First-principles data

AM05 gives Pb6ZnSnSe3Te5 in Amm2 a volume of 30.8 Å³/atom.

GGA-PBE gives ZrHf3O8 in Cmmm a volume of 12.9 Å³/atom.

PET-OMat-S (machine-learned potential) gives ordered Sc$_{0.75}$Ga$_{0.25}$N in Cmmm, no. 65 a volume of 11.2 Å³/atom.

PET-OMat-S (machine-learned potential) gives CoNiSi$_{2}$As$_{2}$ in R3m, no. 160 (remark: doubtful: it relaxed to a cell whose proportions differ from the given one's by over 8%) a volume of 14.9 Å³/atom.